1. Bi4Se3SI4 in No. 6: LDA (remark: doubtful: the cell and its end members may not have kept one structure) energy of mixing from BiSI and BiSeI in the Pnma structure 1.724 meV/atom
2. Al2Ga2InAs5 in No. 160, (11-20) face, 6.1 Å thin film: GGA-PBEsol surface energy 0.72 J/m²